We ran r2SCAN on the Li3Al2 (0001) surface (space group R-3m, no. 166) and found that its electron work function is 2.81 eV.